## diamond-cubic germanium (Fd-3m), substitutional manganese impurity, net spin 4 μB at charge -1 and 5 μB at charge -2
DD-r²SCAN + one-dimensional multiphonon theory with HSE06 coupling results
remark: from an extrapolated curve; other routes probably dominate; such values missed their lab check badly, and real capture can be far faster
hole trapping cross-section at 300 K, direct multiphonon mechanism, trap charge -2 before capture: 6.4e-24 cm²

## single Ni atom on suspended single-layer 1T-SnS2 with one V_S in the top face
RPBE on r²SCAN+rVV10 geometries results
remark: the same calculation in r2SCAN+rVV10 missed its lab check
binding energy at the global-minimum site with respect to the free atom, positive if bound: 4.42 eV
saddle-point energy for passing through, measured from the free-atom limit: -2.27 eV
energy of the most strongly bound site measured from the adatom state on the pristine sheet: -0.62 eV
ΔETS for passing through the sheet (ref. adatom on pristine sheet): 1.53 eV

## a free-standing (110) film of 7 cation layers cut from tetragonal (P42/nmc) ZrO2, indexed on a 3.6 × 3.6 × 5.2 Å cell, bare
HSE06 on r²SCAN+rVV10 geometries results
remark: this method missed its lab check; it may have no barrier to the lower form; only metastable; the k-mesh can miss a band edge
mean bulk-based ionization potential (IP) of the top and bottom surfaces: 8.86 eV

## W (110), bare, reaction triazole → C2H3N3* (with its ring open; triazole = 1,2,4-triazole), 1.13 nm² cell, gas at 10 Pa
transition-state theory on r²SCAN+rVV10 results
remark: this method missed its lab check on sticking probabilities; with estimated vibrations
log10(A / s⁻¹) for the reaction from the adsorbed state at 250 °C: 14.5
base-10 logarithm of the unimolecular rate constant from the adsorbed state in s⁻¹ at 250 °C: 11.2

## O + Ga system (two neutral atoms in free space), lowest electronic state found, the interaction energy over the bare nuclei's repulsion
scalar-relativistic r²SCAN results
remark: not checked against measurements
φ(r = 0.9 Å): 0.0139
φ(r = 1 Å): 0.00860
φ(r = 1.1 Å): 0.00475
φ(r = 1.2 Å): 0.00207
φ(r = 1.3 Å): 0.000281
φ(r = 1.4 Å): -0.000867

## the gas-phase ion-pair formation e⁻ + SnMeCl3 → SnMeCl2⁺ + Cl⁻ + e⁻
r²SCAN-D4//ωB97X-D3(BJ) results
remark: not checked against measurements
thermochemical threshold Eth(0 K): 8.01 eV

## fluorine-terminated m-HfO2(-111) with a F surface density of 18.3 nm⁻², reaction Hf* + 4 F* + 4 Sn(acac)2(g) → Hf vacancy + Hf(acac)4(g) + 4 SnF(acac)(g) at a top Hf atom (originally bonded to already come out onto the surface, 6.3 Å from its site, and has 6 F), in a rebuilt form of the surface, 1.31 nm² cell
RPBE//r²SCAN+rVV10 results
remark: r2SCAN+rVV10 missed its lab check on which materials etch; the surface has many rebuilt forms, and lower ones may exist; the surface is metastable, as it has a lower form
ΔE_overall per atom removed: 0.66 eV

## Si-O hydrolysis of Si(NH2)(OH)2-OSiH3 (SiON cluster model) by H2O(l), 3 further explicit waters, in pure water, associative path
ωB97M-V/SMD//B3LYP-D4 results
remark: this method missed its lab check; probably overstates the barrier, as another protonated group would leave first
gas-phase electronic term ΔE‡_gas of the Gibbs energy of activation at 25 °C: 124.9 kJ/mol
continuum solvation correction ΔΔG_solv to the free-energy barrier at 25 °C: -46.4 kJ/mol
vibrational zero-point term in the activation Gibbs energy at T = 25 °C: -7.8 kJ/mol
thermal enthalpy contribution to ΔG‡ at 25 °C: -0.8 kJ/mol
-TΔS term in the Gibbs free energy barrier at 25 °C: 0.6 kJ/mol

## a-InGaZnO4 with OH coverage of 6.9 nm⁻², C atom (bonded to 2 H, O and C) of intact adsorbed EtOH, coverage 0.86 per nm²
PBEsol ΔSCF on r²SCAN+rVV10 geometries results
remark: its lab check passed, but had no case like this; one small patch, and a learned potential made the glass; the surface is metastable, as it has a lower form
C 1s core ionization energy (relative to the vacuum level of the surface with no adsorbate, calibrated using one experimental peak): 291.01 eV

## ferroelectric LN (R3c), indium on the niobium site
r²SCAN results
Bader charge of the In atom in charge state +4: 2.00 e
Bader charge of the In atom in charge state +3: 1.98 e
Bader charge of the In atom in charge state +2: 2.01 e
Bader charge of the In atom in charge state -2: 2.02 e

## parallel bilayer of boron phosphide on WS2 in AbA Ab stacking, sites lettered from the bottom, anions in capitals, strained to a common lattice
HSE06-D3(BJ) on r²SCAN+rVV10 geometries results
remark: not checked against measurements
Δφ (electrostatic potential in vacuum, above minus below): 44.6 mV

## the gas-phase ligand exchange MoF6 + Al(N(CH3)2)3 → Mo(N(CH3)2)F5 + Al(N(CH3)2)2F
transition-state theory with Eckart tunneling on ωB97M-V//ωB97X-D3(BJ) results
remark: not checked against measurements; overstated, as the saddle lies below the reactants
log10 k_HPL at 100 °C (k in cm³/molecule/s): -14.1
log10 k_HPL at 200 °C (k in cm³/molecule/s): -14.2
log10 k_HPL at 300 °C (k in cm³/molecule/s): -14.2
log10 k_HPL at 400 °C (k in cm³/molecule/s): -14.2

## aqueous Nb-O scission with H2O2 as the etching species (no O-O cleavage, NbO(OH)2-ONbO(OH)2 cluster for Nb2O5), 3 further explicit waters, etchant at 1 mol/L, a path on which the metal first binds the new group
ωB97M-V/SMD//B3LYP-D4 results
remark: this method missed its lab check; includes the metal's uptake of water; the metal may hold too few waters; forms with a further bridge, which can be much lower, were left out
G_rel of the reactant complex (RC) at 25 °C, with the infinitely separated reactants set to zero: 3.7 kJ/mol
ΔG for forming the first intermediate, with the bond unbroken and a new non-water ligand on the metal, from the separate reactants at 25 °C: -12.0 kJ/mol
G_rel of the 2nd TS (H transfer, 25 °C, reference: reactants at infinite separation): -3.6 kJ/mol
ΔG(IM2) relative to isolated reactants (bond unbroken, new metal-bound group other than H₂O, T = 25 °C): -10.8 kJ/mol
relative Gibbs energy of IM3 (bond unbroken, new non-aqua ligand on the metal center, separated reactants = 0, 25 °C): -17.7 kJ/mol
Gibbs free energy of the product complex relative to the separated reactants at 25 °C: -21.3 kJ/mol

## GaPd2 (Pnma), r2SCAN structure, axes b < a < c
PBEsol + Boltzmann transport with a constant mean free path results
remark: the same calculation in r2SCAN missed its lab check
295 K ordinary Hall coeff. (low field, B along a, − for electrons, + for holes): 0.838 ×10⁻¹⁰ m³/C
low-field ordinary Hall constant at 295 K for a field applied along the b direction (positive if hole-like): 0.119 ×10⁻¹⁰ m³/C
low-field ordinary RH (295 K, H ∥ c): 1.15 ×10⁻¹⁰ m³/C
directionally averaged low-field Hall coefficient R0 at T = 295 K: 0.702 ×10⁻¹⁰ m³/C

## bare TiN(100) surface, ordered monolayer of the amine C6H7N (R-NH2 → RNH2*, R = phenyl), 3.2 molecules per nm², 2 per cell
optB88-vdW on rev-vdW-DF2 geometries results
remark: not checked against measurements
energy change per molecule on reaction of the gas with the uncoated surface (negative if energy is released): -1.37 eV

## amorphous multicomponent oxide with In, Ga and Zn cations in a mole ratio of 1:3:6, H atom (of a hydroxyl; nearest O at 1.005 and 1.69 Å; its O has Ga at 1.90 Å (which has 4 O), Zn at 2.08 Å (4 O), Zn at 2.18 Å (4 O)) at interstitial H (charge -1; as a hydroxyl; nearest metals Ga at 2.3 Å, Zn at 2.4 Å, Zn at 2.7 Å, Zn at 2.8 Å and In at 3.0 Å)
HSE06 on r²SCAN geometries results
remark: such values missed their lab check, which had only other elements; a learned potential made the glass; metals trap two of the electrons, and in HSE06 such forms are almost never as stable as charge +1
C_Q (e²qQ/h) of ²H: 0.185 MHz
EFG tensor asymmetry: 0.09